Computed values

KAuTe in Pmma | hybrid DFT (HSE06) | calculated smallest direct band-gap energy E_g,dir 2.16 eV
NaPbSb in P63mc | r²SCAN+rVV10 | formation energy per atom -0.29 eV/atom